Computed values

1. orthorhombic zinc orthostannate (100) [spinel (110)] deposited on MoSi2-type OsAl2 (101): r2SCAN+rVV10 with HSE06 band edges valence-band offset (film minus the substrate) -2.75 eV, conduction-band offset (film minus the substrate) -0.96 eV
2. gallium nitride/a-Hf0.9P0.1O2.05 interface: r2SCAN with hybrid band edges (remark: a learned potential made the glass; this method failed a lab check: barrier for electrons) conduction-band offset (insulator minus the semiconductor) 2.18 eV
3. amorphous Al0.9Zr0.1O1.33N0.15 on SiGe: r2SCAN with hybrid band edges (remark: a learned potential made the glass; this method failed its lab check) conduction-band offset (insulator minus the semiconductor) 2.178 eV, valence-band offset (semiconductor minus the insulator) 3.475 eV
4. C2/m Ga2O3(100) on F-43m GaAs(110): HSE06 (remark: this method missed its lab check) conduction-band offset (film minus the substrate) 0.42 eV [experiment: the interface of Ga2O3 with GaAs: conduction band offset 0.9 eV (in size)]
5. hexagonal cadmium selenide (10-10) deposited on tetragonal Ba2ZrO4 (001): r2SCAN+rVV10 with HSE06 band edges valence-band offset (film minus the substrate) 1.19 eV, conduction-band offset (film minus the substrate) -1.96 eV
6. Sr0.5Pb0.5Sn0.75Ti0.25O3/strontium germanate heterostructure, strained to SrTiO3 (001): a dielectric-dependent hybrid + SOC valence-band offset (first layer minus the second layer) 0.681 eV, calculated bandgap of the first layer 3.816 eV, calculated bandgap of the second layer 2.206 eV
7. Al3Sc(111) on Hf-ended HfB2(0001) (aluminium diboride structure): r2SCAN+rVV10 work of separation 3.60 J/m2, work of adhesion (limited to the metal's work of cohesion) 3.00 J/m2, θ_c 0 °, interface spacing 2.53 Å
8. rhombohedral boron subphosphide (10-11) deposited on rock-salt magnesium oxide (100): r2SCAN+rVV10 with HSE06 band edges valence-band offset (film minus the substrate) -0.68 eV, conduction-band offset (film minus the substrate) -4.17 eV